Computed values

[r2SCAN+rVV10 with HSE06 band edges] zinc-blende ZnTe (110) grown on cubic RbBr (110): hole barrier from ZnTe into RbBr = 2.20 eV, electron barrier from RbBr into ZnTe = -1.12 eV
[r2SCAN+rVV10] rock-salt LiI (100)/rhombohedral GaBO₃ (101̄1): interfacial work of separation = 0.605 J/m2, shortest interatomic distance across the interface = 1.87 Å, interfacial dipole energy = 0.442 eV
[r2SCAN+rVV10] Cr (110) on a Ta-terminated tungsten carbide-type TaN (101̄1) substrate: interfacial work of separation = 4.41 J/m2, interfacial work of adhesion (bounded above by 2γ of the metal) = 4.41 J/m2, θ_c = 66.1 degrees, interfacial distance = 2.38 Å
[r2SCAN+rVV10] hexagonal Ru (0001)/rhombohedral Al₂O₃ (0001): shortest interatomic distance across the interface = 2.38 Å, interfacial dipole energy = 1.93 eV
[r2SCAN+rVV10] P63/mmc Ru(10-10) on R-3m B6O(10-11), fit 2: shortest interatomic distance across the interface = 2.16 Å, interfacial dipole energy = -0.198 eV
[r2SCAN+rVV10] hexagonal ZnO (101̄0)/α-CdP₂ (100), coincidence cell 3: interfacial work of separation = 1.23 J/m2, shortest interatomic distance across the interface = 2.21 Å, interfacial dipole energy = 0.246 eV
[r2SCAN+rVV10] orthorhombic CaSO₄ (100)/hexagonal In₂Se₃ (101̄0): interfacial work of separation = 0.307 J/m2, shortest interatomic distance across the interface = 2.29 Å, interfacial dipole energy = -0.633 eV
[r2SCAN+rVV10] cubic Rb₂Te (111)/tetragonal SrO₂ (001): interfacial work of separation = 0.253 J/m2, shortest interatomic distance across the interface = 2.74 Å, interfacial dipole energy = -0.739 eV
[HSE06 + spin-orbit coupling] InGaAs (In fraction 0.8125)/InAsP (P fraction 0.5) heterojunction, coherently strained to (001)-oriented In₀.₇₅Al₀.₂₅As: electron barrier from In₀.₈₁₂₅Ga₀.₁₈₇₅As into InAs₀.₅P₀.₅ = 0.198 eV, hole barrier from In₀.₈₁₂₅Ga₀.₁₈₇₅As into InAs₀.₅P₀.₅ = 0.211 eV, calculated band gap of In₀.₈₁₂₅Ga₀.₁₈₇₅As = 0.406 eV, calculated band gap of InAs₀.₅P₀.₅ = 0.815 eV
[DFT (r2SCAN)] hexagonal WNiP (#189): formation energy per atom = -0.35 eV/atom
[HSE06 + spin-orbit coupling] ZnCdSe (Zn fraction 0.3125)/MgSe heterojunction, coherently strained to (001)-oriented ZnTe: electron barrier from Zn₀.₃₁₂₅Cd₀.₆₈₇₅Se into MgSe = 1.09 eV, hole barrier from Zn₀.₃₁₂₅Cd₀.₆₈₇₅Se into MgSe = 0.812 eV, calculated band gap of Zn₀.₃₁₂₅Cd₀.₆₈₇₅Se = 1.48 eV, calculated band gap of MgSe = 3.39 eV
[r2SCAN+rVV10] ZrSeS/ZrS₂ vdW heterojunction: areal binding energy = 13.5 meV Å⁻², interlayer distance = 3.30 Å, interface dipole potential step = -0.00770 eV
[r2SCAN+rVV10 with HSE06 band edges] Fddd Ag2SeO4(011) on I4/mcm SrS2(112): hole barrier from Ag₂SeO₄ into SrS₂ = -1.56 eV, electron barrier from SrS₂ into Ag₂SeO₄ = -1.91 eV
[r2SCAN+rVV10] rock-salt LiI (100)/cubic RbGeI₃ (100): interfacial work of separation = 0.211 J/m2, shortest interatomic distance across the interface = 2.99 Å, interfacial dipole energy = -0.284 eV
[r2SCAN+rVV10] Fm-3m SrF2(110) on I-42d CdGeAs2(110): interfacial work of separation = 0.605 J/m2, shortest interatomic distance across the interface = 1.91 Å, interfacial dipole energy = -2.14 eV
[r2SCAN+rVV10 with HSE06 band edges] Ti₂CCl₂/PtSe₂ monolayer (remark: this method failed a lab check: a barrier's change between two contacts, against spectra): Schottky barrier Φ_n = 0.632 eV, Schottky barrier Φ_p = 1.11 eV